Simulation summary

DFT-PBEsol run on β-Si₃N₄(0001) with NH₂ and NH coverages of 6.0 and 6.0 nm⁻², band of the bend of NH bonded to two Si (the higher in wavenumber of 2 such; one mode per cell) at the reacting site before the step N-H* + SiMe2(NMe2)2 → N-SiMe2(NMe2)* + HNMe2, lateral cell size 1.5 nm² (remark: not checked against measurements) finished: infrared intensity I⊥ (per cell, field perpendicular to the surface plane) = 8.2 km/mol
r2SCAN+rVV10 run on low-cristobalite SiO₂(101) (single-silanol coverage: 4.9 nm⁻²), band of the Mo-Cl stretch of Cl bonded to Mo (mixed with the skeletal bend at Mo bonded to three Cl and two O; one mode per cell) at the reacting site after the step O-MoCl4* + H2O → O-MoCl3(OH)* + HCl (earlier: MoCl5 binds at O-H and loses Cl as HCl), lateral cell size 1.6 nm² (remark: not checked against measurements; the product may have lower forms; less sure, as it couples to atoms that were held) finished: infrared intensity I⊥ (per cell, field perpendicular to the surface plane) = 44 km/mol
r2SCAN+rVV10 run on H-passivated Si(001)-2×1, band of the rock of BH2 bonded to two Si (one mode per cell) at the reacting site after the step BH3(g) + H* → BH2* + H2(g) (at a surface Si atom), lateral cell size 2.4 nm² (remark: not checked against measurements; this method's intensities are noisy on Si and Ge, and weak ones by twofold or more; the product may have lower forms) finished: infrared intensity I⊥ (per cell, field perpendicular to the surface plane) = 0.0 km/mol
rev-vdW-DF2 run on dimerized Ge(100)-(2×1) slab with one Ge–OH and one Ge–H bond per dimer (all Ge–OH on the same side of the row), band of the torsion of OH bonded to Ge (one mode per cell) at the reacting site after the step O-H* + Hf(NMe2)4 → O-Hf(NMe2)3* + HNMe2, lateral cell size 1.3 nm² (remark: not checked against measurements; the product may have lower forms) finished: infrared intensity I⊥ (per cell, field perpendicular to the surface plane) = 0.1 km/mol